{"compound": "free-standing wurtzite (P6_3mc) ZnO(10-10) slab with 3 cation layers", "system": "bare", "method": "HSE06 on r²SCAN+rVV10 geometries", "remark": "this method missed its lab check; the k-mesh can miss a band edge", "depth of the bulk valence band maximum below the average of the two surface vacuum levels [eV]": 7.19}
{"compound": "amorphous In-Ga-Zn oxide (In:Ga:Zn = 4:1:1)", "system": "In atom (bonded to 6 O; 2.71 Å from the defect) at an O vacancy (charge 0; the missing O was bonded to 4 In; nearest metals In at 1.7 Å, In at 1.9 Å, In at 2.4 Å, In at 2.7 Å and In at 3.5 Å)", "method": "HSE06 on r²SCAN geometries", "remark": "such values missed their lab check, which had only other elements; a learned potential made the glass", "¹¹⁵In C_Q [MHz]": 244}
{"compound": "amorphous SiO2 with 4.1 OH per nm²", "system": "isopropoxodimethylaluminium adsorbed on a full inhibitor layer of bis(dimethylamino)dimethylsilane (bound by SiMe2(NMe2)2 + H* → SiC4H12N* + C2H7N; 2.1 per nm²), 1.45 nm² cell", "method": "optB88-vdW//r²SCAN+rVV10", "remark": "not checked against measurements; one patch of a glass that a learned potential made; the slab has a lower form", "molecular E_ads, negative for exothermic adsorption [eV]": -1.46}
{"compound": "amorphous InGaZnO4", "system": "Ga atom (bonded to 4 O; 3.97 Å from the defect) at an O vacancy (charge +2; the missing O was bonded to 1 In, 1 Ga and 2 Zn; nearest metals Zn at 2.2 Å, Zn at 2.4 Å, In at 2.4 Å, Ga at 3.0 Å and In at 3.6 Å)", "method": "r²SCAN", "remark": "not checked against measurements; a learned potential made the glass; includes a lasting rearrangement of the glass; without the cell's charged background, about 0.2 eV higher per unit of positive charge; with the core hole its sign may differ", "Ga 1s BE shift (initial state only) vs. mean Ga BE of the defect-free film [eV]": -0.02, "Ga 1s binding energy shift in the initial-state approximation, relative to the same atom without the defect [eV]": -0.25}
{"compound": "vacancy-compensated Ca-doped Pca2₁ ZrO2, Ca on 3.12% of cation sites and vacancies on 1.56% of O sites", "system": "(001) film at -1% biaxial strain, one quasi-random Zr31CaO63 cell, uniform polarization reversal through the tetragonal structure", "method": "r²SCAN+rVV10", "remark": "this method missed its lab check; real films switch at far lower fields", "forward intrinsic coercive field (maximum-slope estimate from the switching path) [MV/cm]": 8.0, "Ec (intrinsic, max. path slope, backward) [MV/cm]": 5.7}
{"compound": "alpha-Al2O3", "system": "P interstitial defect, charge +3, no free-carrier scattering, 1e20 defects/cm³, averaged over directions", "method": "PBEsol (partly with r²SCAN force constants) + T-matrix and Boltzmann transport", "remark": "the same calculation in r2SCAN missed its lab check on dopants that give free carriers; the defect's scattering is probably a little low", "thermal conductivity (lattice part, 200 K) [W m⁻¹ K⁻¹]": 42.0, "thermal conductivity (lattice part, 400 K) [W m⁻¹ K⁻¹]": 19.3, "thermal conductivity (lattice part, 600 K) [W m⁻¹ K⁻¹]": 13.4}
{"compound": "hydrogenated amorphous silicon carbonitride (SiCN:H) with 39% H (modelled as Si36N22C28H54)", "system": "reaction Si-H + H2 → Si-H + H2 of one molecule with one Si-H bond, at one 1.49 Å bond picked as typical, with the attacked Si bonded to 1 H, 1 N and 2 C, and the leaving H to 1 Si", "method": "r²SCAN+rVV10", "remark": "the glass is a bond-switching model; other bonds change too", "transition-state ΔZPE with respect to the free molecule and the bare glass [eV]": 0.08}
{"compound": "amorphous Ta2O5 film surface with an areal OH density of 4.7/nm²", "system": "reaction [C4H9S]* + Ru(tmm)(CO)3 → [C4H9S]Ru(tmm)(CO)2* + CO (Ru(tmm)(CO)3 = tricarbonyl(trimethylenemethane)ruthenium) at a full inhibitor layer of butanethiol (bound by BuSH + OH* → C4H9S* + H2O; 3.1 per nm²), less one molecule per cell,, 1.27 nm² cell, gas at 10 Pa", "method": "transition-state theory on optB88-vdW//r²SCAN+rVV10", "remark": "not checked against measurements; an unconfirmed saddle; one patch of a glass that a learned potential made; the slab has a lower form; with estimated vibrations", "log10 of the surface reaction rate constant relative to the adsorbed state, k in s⁻¹, T = 250 °C": -6.3}
{"compound": "Ni(111) with adsorbed N2", "method": "detailed balance with unit sticking on rev-vdW-DF2", "remark": "this method missed its lab check on binding energies", "common logarithm of the desorption rate coefficient k_des in s⁻¹ at 200 °C": 10.0, "common logarithm of the desorption rate coefficient k_des in s⁻¹ at 300 °C": 10.9, "common logarithm of the desorption rate coefficient k_des in s⁻¹ at 400 °C": 11.4}
{"compound": "HfF4(100)", "system": "top Hf atom (originally bonded to 6 F) carrying 4 H (the surface has 4 F fewer), 1.52 nm² cell", "method": "r²SCAN+rVV10", "atomic charge of Hf from Bader analysis [e]": 2.54, "total Bader charge of the ligands [e]": -2.19, "outward movement of the Hf atom [angstrom]": -0.38, "length of the shortest bond between Hf and a surface atom [angstrom]": 2.12, "remaining surface coordination of the Hf atom, ligands excluded": 2}
{"compound": "niobium solute at the Σ3[1-10](111) symmetrical tilt grain boundary in body-centered cubic molybdenum", "system": "substituting for Mo 3.8 Å from the boundary plane, one solute atom per 0.69 nm²", "method": "r²SCAN", "remark": "this method missed its lab check", "E_seg relative to a substitutional site in bulk Mo (negative if bound) [eV]": 0.10}
{"compound": "gaseous WCpH2⁻", "system": "triplet, anion of: (cyclopentadienyl)dihydridotungsten", "method": "B2GP-PLYP-D3(BJ)//ωB97X-D3(BJ)", "electronic energy difference E(quintet) − E(triplet) [eV]": 0.30}
{"compound": "free-standing wurtzite (P6_3mc) GaN(0001) slab with 10 cation layers", "system": "2×2 cell, with 3 × (OH⁻ added on the positive face and H⁺ added on the negative face) per 35 Å² cell", "method": "r²SCAN+rVV10", "remark": "not checked against measurements; sensitive to the arrangement of H; the k-mesh can miss a band edge", "IP of the P+ surface [eV]": 6.92, "IP (P⁻ surface) [eV]": 3.84, "E_vac − E_CBM at the positive polar face [eV]": 4.93, "E_vac − E_CBM at the negative polar face [eV]": 1.86, "calculated bandgap energy (counting any surface states) [eV]": 1.99}
{"compound": "gaseous titanium tetrabromide (TiBr4)", "system": "Ti atom (bonded to 4 Br), isolated molecule", "method": "RPBE ΔSCF on r²SCAN+rVV10 geometries", "remark": "its calibration, in a metal, may not carry over; less sure for a transition metal in a compound", "Ti 2p3/2 core-electron binding energy (CEBE) relative to vacuum after calibration to a single measured line [eV]": 463.74}
{"compound": "the gas-phase reaction Al(CH3CH(CH2)CH3)2I → AlH(CH3CH(CH2)CH3)I + CH3C(CH2)CH3", "method": "transition-state theory on CCSD(T)//PBE0-D3(BJ) with Lindemann falloff", "remark": "the same calculation in ωB97M-V missed its lab check on main-group rates", "log10 k (s⁻¹) at 300 °C in 100 Pa N2": 2.4}
{"compound": "fluorinated monoclinic ZrO2(-111), with 18.0 F per nm²", "system": "etch step *ZrF5 + HCl(g) → *ZrF5-Cl + H (on 1 O) (HCl splitting its H-Cl bond), 1.33 nm² cell", "method": "rev-vdW-DF2//r²SCAN+rVV10", "remark": "not checked against measurements; a lower path may exist; a surface atom is also pulled from its site; the surface is metastable, as it has a lower form", "E_act (adsorbed reactants → TS) [eV]": 1.46, "ΔETS vs. isolated reactants [eV]": 1.16, "Ea,overall (largest value of later-state energy minus earlier-state energy) [eV]": 1.46}
{"compound": "aluminum nitride AlN", "system": "C interstitial defect, charge +2, C3v symmetry, local vibrational mode: the only one, mainly a stretch of N-C", "method": "RPBE at r²SCAN's lattice", "harm. freq. [cm^-1]": 1955}
{"compound": "slab model of the antipolar orthorhombic Pbca HfO2 (100) surface (free-standing, 6 cation layers)", "system": "indexed on a 10.0 × 5.2 × 5.0 Å cell, with 1 × (3 O replaced by 2 N) on each face per 26 Å² cell", "method": "one-shot HSE06 on r²SCAN+rVV10 orbitals and geometries", "remark": "not checked against measurements; the k-mesh can miss a band edge", "electron affinity from the bulk CBM, averaged over both surfaces [eV]": 2.26}
{"compound": "amorphous SiOCN containing 11 atomic percent hydrogen (modeled as Si40O40N18C10H14)", "system": "one Ar atom, at one cell's lowest site, centred 2.72 Å from the nearest atom of the undisturbed glass, closest contact Ar to H 2.73 Å, at rest", "method": "r²SCAN+rVV10", "remark": "the glass is a bond-switching model", "Bader atomic charge Q(Ar) [e]": -0.01, "largest shift in position of a host atom [angstrom]": 0.97, "E_strain (glass) [eV]": -0.01}
{"compound": "amorphous In-Ga-Zn-O (In:Ga:Zn = 1:3:2)", "system": "O vacancy (charge +1; the missing O was bonded to 1 In, 1 Ga and 2 Zn; nearest metals Ga at 1.6 Å, Zn at 1.9 Å, Zn at 2.3 Å, In at 2.7 Å and Ga at 3.5 Å)", "method": "HSE06 on r²SCAN geometries", "remark": "not checked against measurements; a learned potential made the glass; this form is never the stable one in HSE06", "root-mean-square width of the entire electron spin resonance spectrum arising from indium, gallium and hydrogen hyperfine interactions [mT]": 112.6, "standard deviation of the full EPR spectrum due to In, Ga and H hyperfine splittings excluding the largest-contributing nucleus [mT]": 6.2, "spin participation ratio (as a fraction of a cell of about 170 atoms)": 0.028}
{"compound": "Zn-doped (10-12)[1-210] symmetric tilt GB in hcp Ru", "system": "substituting on the most open Ru site, one solute atom per 0.69 nm²", "method": "r²SCAN", "remark": "this method missed its lab check", "E_seg relative to a substitutional site in bulk Ru (negative if bound) [eV]": -0.23}
{"compound": "polar orthorhombic (Pca21) ZrO2 with Sc on 6.25% of the cation sites and F on 3.12% of the anion sites", "system": "stress-free, one quasi-random Zr30Sc2O62F2 cell, single domain, axis 1 the long one and 3 along the polarization as counted from fluorite", "method": "HSE", "remark": "not checked against measurements", "elastic stiffness coefficient c44 (Voigt notation) [GPa]": 87, "elastic stiffness coefficient c55 (Voigt notation) [GPa]": 80, "elastic stiffness coefficient c66 (Voigt notation) [GPa]": 117}
{"compound": "cubic Rh", "space_group": "No. 225", "system": "off-center O on the Rh site", "method": "LAK + defect scattering theory", "dilute-limit defect resistivity per at.% [μΩ cm per at.%]": 3.89}
{"compound": "gaseous ZnCl2(thf)", "system": "name: dichloro(tetrahydrofuran)zinc", "method": "binary-encounter-Bethe (BEB) theory on Hartree-Fock orbitals with an ωB97M-V threshold", "remark": "not checked against measurements", "σ_max (total electron-impact ionization) [Å²]": 19.4, "electron energy at the ionization cross section maximum [eV]": 79}
{"compound": "TiAl3-type HfGa3", "system": "r2SCAN structure", "method": "LAK + Boltzmann transport with a constant mean free path", "remark": "not checked against measurements", "orbital MR (B ⊥ I, Bλ = 100 T nm, three-axis average) [%]": 0.61, "orbital MR (B ⊥ I, Bλ = 1000 T nm, three-axis average) [%]": 25, "orbital Δρ/ρ (B ∥ I, three-axis average, Bℓ = 100 T nm) [%]": 0.29, "orbital Δρ/ρ (B ∥ I, three-axis average, Bℓ = 1000 T nm) [%]": 9.8}
{"compound": "the gas-phase reaction [InMe2(SH)]2 → 2 InMe2(SH)", "method": "ωB97M-V//PBE0-D3(BJ)", "remark": "not checked against measurements", "ΔH_298K of dissociation [kJ/mol]": 138.7, "G(products) − G(reactants) at 298 K and 1 bar [kJ/mol]": 77, "G(products) − G(reactants) at 500 K and 1 bar [kJ/mol]": 33, "G(products) − G(reactants) at 700 K and 1 bar [kJ/mol]": -10}
{"compound": "the gas-phase dissociative ionization e⁻ + InH2Ph → InHPh⁺ + H + 2 e⁻", "method": "B2GP-PLYP-D3(BJ)//ωB97X-D3(BJ)", "remark": "not checked against measurements", "0 K thermochemical limit for the reaction [eV]": 9.03}
{"compound": "isolated system of one neutral neon atom and one neutral strontium atom", "system": "lowest electronic state found, relative to the separate atoms", "method": "scalar-relativistic Hartree-Fock", "remark": "not checked against measurements", "interaction energy ΔE_int at 1.1 Å [eV]": 48.25, "interaction energy ΔE_int at 1.2 Å [eV]": 33.78, "interaction energy ΔE_int at 1.3 Å [eV]": 23.65, "interaction energy ΔE_int at 1.4 Å [eV]": 16.43, "interaction energy ΔE_int at 1.5 Å [eV]": 11.31, "interaction energy ΔE_int at 1.6 Å [eV]": 7.742}
{"compound": "gas-phase CH3CH2I activation by RhCl(CO)2 through oxidative addition to yield Rh(C2H5)ClI(CO)2", "method": "transition-state theory with Eckart tunneling on PW6B95-D3(BJ)//ωB97X-D3(BJ)", "remark": "the same calculation in ωB97M-V missed its lab check on rates; may be far slower at low pressure; backside and radical paths weren't searched", "base-10 logarithm of the limiting high-pressure rate constant k∞ in cm³ molecule⁻¹ s⁻¹ at 100 °C": -16.2, "base-10 logarithm of the limiting high-pressure rate constant k∞ in cm³ molecule⁻¹ s⁻¹ at 200 °C": -16.1, "base-10 logarithm of the limiting high-pressure rate constant k∞ in cm³ molecule⁻¹ s⁻¹ at 300 °C": -15.9, "base-10 logarithm of the limiting high-pressure rate constant k∞ in cm³ molecule⁻¹ s⁻¹ at 400 °C": -15.8}
{"compound": "gaseous Pd(allyl)(NH2)", "system": "name: (allyl)(amido)palladium", "method": "ωB97M-V//ωB97X-D3(BJ)", "N 2p character of the orbital vacated on vertical ionization [%]": 71, "C 2p character of the orbital vacated on vertical ionization [%]": 15, "Pd 4d character of the orbital vacated on vertical ionization [%]": 10, "RMS radius of the orbital vacated by vertical ionization [angstrom]": 1.8}
{"compound": "zinc-blende AlAs", "space_group": "F-43m", "system": "H migration by the interstitial mechanism, path: the lowest for long-range travel, charge +1", "method": "GGA-PBEsol", "remark": "not checked against measurements", "diffusion barrier [eV]": 0.34, "activation volume for migration (positive when the barrier increases with pressure) [Å^3]": -7.0, "biaxial strain sensitivity of the activation energy for migration, (001) plane, tension positive, signed minimum over orientations [meV/%]": 18, "strain derivative of the migration barrier for biaxial strain in the (001) plane (tensile positive), maximum over orientations [meV/%]": 58, "(∂Em/∂ε)_min over orientations, uniaxial stress along [110], tension positive [meV/%]": 4, "highest change in migration barrier per unit tensile strain over all orientations, uniaxial stress along [110] [meV/%]": 53}
{"compound": "polar orthorhombic (Pca21) Hf0.5Zr0.5O2 with Ga on 3.12% of the cation sites and Ta on 3.12% of the cation sites", "system": "stress-free, one quasi-random Hf15Zr15GaTaO64 cell", "method": "HSE", "remark": "not checked against measurements", "ε∞ (mean)": 4.56}